Task: estimate the PBEsol result for polar orthorhombic (Pca21) HfO2 with Y on 6.25% of the cation sites, Ti on 3.12% of the cation sites and compensating vacancies on 1.56% of the O sites (stress-free, one quasi-random Hf29Y2TiO63 cell, lowest unconstrained path found for polarization reversal in 32 formula units) (remark: not checked against measurements).
Answer: switching barrier 33.7 meV per formula unit

Task: estimate the r2SCAN result for polar orthorhombic (Pca21) ZrO2 with Ce on 6.25% of the cation sites ((001) film at -3% biaxial strain, one quasi-random Zr30Ce2O64 cell, uniform polarization reversal with the polar and spacer layers swapping roles) (remark: not checked against measurements).
Answer: switching barrier 35.1 meV per formula unit, energy of the reversed state relative to the start, with the dopants left in place 0.0 meV per formula unit and spontaneous polarization (half the charge switched along c) 59.3 μC/cm²